{"formula": "α-Al2O3", "sg": "R-3c, no. 167", "case": "vacancy-C pair (V(O)–C(O)), charge +1, spin 1/2, about C1 symmetry, nucleus: O with 4 Al at 1.81 to 2.06 Å, 2.55 Å from the atom with the most spin", "xc": "HSE06", "a_iso(¹⁷O) [MHz]": -15.9, "axial component of the ¹⁷O hyperfine tensor, (A∥ − A_iso)/2 [MHz]": -4.28, "¹⁷O quadrupole coupling constant [MHz]": 2.42, "quadrupolar asymmetry parameter ηQ": 0.60, "atomic spin population (Voronoi partitioning) [electrons]": 0.023, "atomic s spin population ρs (PAW sphere) [electrons]": 0.002}
{"formula": "amorphous Si3N4 with 4.3 NH2 and 4.3 NH per nm²", "case": "reaction N-H* + MoO2Cl2 → N-MoO2Cl* + HCl at a full inhibitor layer of butanoic acid (bound by nPrCOOH + NH2* → C4H7O2* + NH3; 4.3 per nm²), 1.16 nm² cell", "xc": "HSE06-D3(BJ)//r²SCAN+rVV10", "remark": "not checked against measurements; its edge-sharing tetrahedra may be unusually reactive; one patch of a glass that a learned potential made; the slab has a lower form", "ΔETS (vs. separated reactants) [eV]": 0.43, "activation barrier relative to the adsorbed state [eV]": 1.56, "ΔE_rxn (separated reactants → adsorbed products) [eV]": -0.32, "ΔE, separated reactants → separated products [eV]": 0.13}
{"formula": "layered hexagonal (held flat) GaN with Sc on 50% of the cation sites", "case": "clamped to the wurtzite phase's (0001) plane at -2% biaxial strain, one quasi-random Ga24Sc24N48 cell", "xc": "r²SCAN+rVV10", "effective coordination number of Ga": 3.1, "d_mean(Ga), bond length [Å]": 1.857, "effective coordination number of Sc": 3.9, "d_mean(Sc), bond length [Å]": 2.034, "effective coordination number of N": 3.3, "d_mean(N), bond length [Å]": 1.929}
{"formula": "bare Ru(0001)", "case": "tricarbonyl(trimethylenemethane)ruthenium adsorbed, 1.01 nm² cell", "xc": "RPBE//r²SCAN+rVV10", "remark": "not checked against measurements; the adsorbed molecule has a nearly broken bond", "energy change on adsorption of the intact molecule (negative if bound) [eV]": -0.93}
{"formula": "β-Ga2O3", "case": "Be-on-Ga substitution (Be(Ga)), Ga tetrahedral site, q = -1, defect density 1e20 cm⁻³, without phonon–carrier scattering, orientation-averaged", "xc": "r²SCAN + T-matrix and Boltzmann transport", "remark": "this method missed its lab check on dopants that give free carriers; the change in the bonds probably reaches beyond the atoms calculated", "LTC at 300 K with the defect modelled solely by its mass difference ΔM [W m-1 K-1]": 17.9}
{"formula": "alpha-AlF3", "sg": "R-3c, no. 167", "case": "Ti in an interstitial position (Ti(i))", "xc": "HSE06", "remark": "a lower state may be missing; this method missed its lab check on levels", "E_ZPL (electron capture, initial charge +3) [eV]": 6.94, "Franck–Condon shift for electron capture at charge +3 [eV]": 1.67, "⟨ħω⟩ (e⁻ capture, initial q = +3) [meV]": 69, "lower-bound Huang-Rhys factor for capture of an electron by the defect with charge +3": 24.3, "classical electron capture barrier ΔEb (initial charge +3) [eV]": 4.17, "peak photon energy emitted if electron capture by the +3 charge state is radiative [eV]": 5.27}
{"formula": "methylated amorphous SiO2 (a model of SiOCH), with 2.8 Si-CH3 and 1.4 OH per nm²", "case": "(ethylcyclopentadienyl)(pyrrolyl)ruthenium adsorbed on a full inhibitor layer of bis(dimethylamino)dimethylsilane (bound by SiMe2(NMe2)2 + H* → SiC4H12N* + C2H7N; 0.7 per nm²), 1.45 nm² cell", "xc": "ωB97M-V//r²SCAN+rVV10", "remark": "not checked against measurements; one patch of a glass that a learned potential made; the slab may have a lower form", "energy change on adsorption of the intact molecule (negative if bound) [eV]": -0.79}
{"formula": "native copper oxide modeled as Cu2O(100) with 5.6 bridging OH nm⁻²", "case": "reaction RuO4 → RuO3* + O*, A = 1.43 nm² per cell", "xc": "r²SCAN+rVV10", "remark": "this method missed its lab check on barriers; a lower path may exist; a spin crossing wasn't calculated; a structure isn't fully relaxed; an electron probably moves on adsorption; its electronic state is in doubt", "activation barrier relative to the adsorbed state [eV]": 1.12}